First-principles data

clean (001) face of TiSi₂ in the C54 structure, Ti atom (in C9H24N3Ti; bonded to 3 N, and to 2 Si and Ti of the surface) of reacted Ti(NEtMe)4 (split into C9H24N3Ti (on Si and Ti) and C3H8N (on Ti)), adsorbate coverage of 0.64 per nm²
functional: PBEsol ΔSCF on r²SCAN+rVV10 geometries
remark: not checked against measurements; the thin slab distorts; the surface is metastable, as it has a lower form; other products may be lower; less sure for a transition metal in a compound
core-level Ti 2p3/2 binding-energy shift (relative to Ti bonded to 4 N in gaseous Ti(NEtMe)4, after adding the adsorbate-free surface's work function): -1.68 eV